1. InRbCs₂F₄ [P2/m, no. 10]: PET-MAD-S 1.6+D3(BJ) (machine-learned potential) formation energy -2.6 eV per atom
2. Al₆AgCuW₄ [C2/m, no. 12]: DFT-r2SCAN density of states within about 0.4 eV of the Fermi level 0.478 states/eV per atom
3. SbPSe [Immm, no. 71]: DFT-HSE06 calculated band gap 0.0 eV
4. Ga₂Al₅P₄Bi₃ [R3m, no. 160]: HISS calculated band gap 0.0 eV